Computed values

Calculations on Y8As4PSe3 [R-3m] with DFT-LDA yield a density of states within about 0.4 eV of the Fermi level of 0.296 states/eV per atom.
With HSE06 hybrid DFT, we obtain for germanium at the indium position in Ti3In intermetallic [Pm-3m] (1 in 8) a density of states within about 0.4 eV of the Fermi level of 0.867 states/eV per atom.
Calculations on Ti6V2CN3 [Cm] with DFT (PBEsol) yield a density of states within about 0.4 eV of the Fermi level of 0.630 states/eV per atom, a shear modulus (Hill average) of 100.4 GPa, a Young's modulus (Hill average) of 256.8 GPa and a Poisson's ratio (Hill average) of 0.279.
Calculations on a neutral silicon-on-aluminum antisite defect (3-fold site) in Hf2Al2Si2C5 [R3m] (44-atom cell) with r2SCAN+SOC yield a density of states within about 0.4 eV of the Fermi level of 0.172 states/eV per atom.
With mBEEF, we obtain for InSn intermetallic [Pmmn] a density of states within about 0.4 eV of the Fermi level of 0.459 states/eV per atom.
With r2SCAN-L, we obtain for a neutral sulfur vacancy (4-fold site) in strontium cobalt sulfide (SrCo6S8) [R-3] (30-atom cell) (remark: doubtful: the average over energy may be far from the value at the Fermi level itself, and can even change the other way) a density of states within about 0.4 eV of the Fermi level of 0.714 states/eV per atom.
Calculations on Pt2GeSi [Pmc21] with OFR2 yield a density of states within about 0.4 eV of the Fermi level of 0.262 states/eV per atom.
Calculations on Co5Pt3Ni6 [P3m1] with r2SCAN+rVV10 yield a density of states within about 0.4 eV of the Fermi level of 0.998 states/eV per atom, a spin polarisation near the Fermi level of -69.81 % and a largest spin moment on one atom of 2.086 μB.